Calculated properties

crystal, space group, theory, electronic permittivity, refractive index, birefringence, reflectance below the gap, electronic polarisability [Å³ per formula unit]
ZrIn3F7, P1, HSE06, 3.90, 1.97, 0.190, 0.107, 22.6